Cd6S3TeSe2 (space group P31m), (10-10) surface, 6.5 Å film / PBE / mean nearest-neighbor separation: 2.553 Å / extent of the slab's atomic coordinates along the surface normal: 4.774 Å / minimum interatomic distance: 2.471 Å
HfZrTiN3 (space group Imm2) / PBE / average DOS within approximately ±0.4 eV of the Fermi level: 0.404 states/eV per atom